Calculations on K6 O2 S1 (space group P-31m) (pressure: 1.5 GPa) with HSE06 yield a calculated lowest direct band-gap energy E_dir of 2.072 eV.
Calculations on Mg2 Nb2 Se7 (space group C2/m) with MS1 yield a calculated lowest direct band-gap energy E_dir of 0.525 eV.
Calculations on rock salt CaO (space group Fm-3m) (pressure: 12 GPa) with HSE06 yield a calculated lowest direct band-gap energy E_dir of 5.678 eV. As measured, CaO (NaCl structure, Fm-3m) at ambient pressure has a smallest direct gap of 6.88 eV (2 K, at X).
With GW (G0W0 from r2SCAN), we obtain for chalcopyrite ZnGeP2 (space group I-42d) a calculated lowest direct band-gap energy E_dir of 2.005 eV. Experiment gives it a smallest direct gap of 2.37 eV (chalcopyrite, 298 K).
Calculations on Cd2 Mg4 Se5 Te1 (space group P1) with HSE06 yield a calculated lowest direct band-gap energy E_dir of 2.665 eV.
With HSE06, we obtain for Cd1 Se3 Te1 Zn3 (space group Cm) a calculated lowest direct band-gap energy E_dir of 1.289 eV.
With LDA, we obtain for Ga2 Hg1 S2 Se2 (space group C2) (strained +3% in shear between [100] and [010]) a calculated lowest direct band-gap energy E_dir of 1.083 eV.
Calculations on Al1 As1 H1 Na1 (space group P6_3mc) (pressure: 9 GPa) with r2SCAN yield a calculated lowest direct band-gap energy E_dir of 3.283 eV.
With PBEsol, we obtain for ferroelectric LiTaO3 (pressure: 15 GPa) a calculated lowest direct band-gap energy E_dir of 4.213 eV. Measurements on LiTaO3 (R3c) at ambient pressure find a smallest direct gap of 4.9 eV (298 K).
With GW (G0W0 from r2SCAN), we obtain for Mg3 Se5 Te1 Zn3 (space group P3m1) a calculated lowest direct band-gap energy E_dir of 2.133 eV.
With HSE06, we obtain for Ba2Sc2O5 (space group P4/mmm) (on the lattice of Ba2In2O5) a calculated lowest direct band-gap energy E_dir of 2.914 eV.
With sX-LDA, we obtain for skutterudite IrSb3 (ε_biax = -2.4% in the (111) plane) (remark: doubtful: the gap is so narrow that the bands may be crossed or inverted) a calculated lowest direct band-gap energy E_dir of 0.032 eV.